Calculated properties

According to DFT-PBEsol, Al4GaP5 [No. 8] has a minimum first-shell distance around Al of 2.366 Å and a longest Al bond length in the first coordination shell of 2.369 Å. At the DFT-PBE level, hexagonal TiBaO3 (+2% [1-100] uniaxial strain) shows a calculated band gap Eg of 1.8 eV. In the lab, unstrained TiBaO3 (tetragonal, P4mm) shows a band gap of 3.3 eV. According to PBE+rVV10L, a sheet of TaSe2 has an E_vac − EF of 5.4 eV. At the DFT-PBEsol level, zincblende FeN (+1.6% [110] uniaxial strain) (remark: without LO-TO splitting) shows a highest Γ-point phonon frequency of 649 cm-1. According to DFT-PBEsol, NiV2O6 [P-1] (-2% uniaxial strain along [001]) has a magnetization M of 0.2 μB per atom. At the GW (G0W0@PBE) level, SrCaF4 [R-3m] shows a calculated Eg^dir of 10.48 eV. According to DFT (LDA), a sheet of CdCl2 has an electron effective mass m* of 0.44 mₑ. According to vdW-DF-cx, AlGa2Sb3 [No. 119] has an elastic Debye temperature θD of 259.3 K. According to DFT-r2SCAN, SnGeSeTe [No. 160] (remark: doubtful) has a mh* (harmonic average over directions) of 0.228 mₑ. At the DFT-PBEsol level, NiCo2Li3O6 [No. 12] (+1.6% (001) biaxial strain, out-of-plane dimension fixed) shows a spin polarization P close to the Fermi level of 36.63 %, a highest spin moment of any atom of 0.841 μB, an E(ε) − E(0) of 3.928 meV/atom and an average in-plane stress (σxx + σyy)/2 (tensile > 0) of 5.320 GPa. At the DFT-r2SCAN level, Zr2Pb3S7 [No. 139] (remark: doubtful: it includes the strain energy of another functional's geometry) shows a formation energy of -1.1 eV/atom. According to DFT-r2SCAN, IrMo2 [No. 225] (with the lattice vectors of Mo2Co) has a DOS within ~0.2 eV of EF of 0.684 states/eV per atom and a ⟨vF⟩ of 4.910 10⁵ m/s.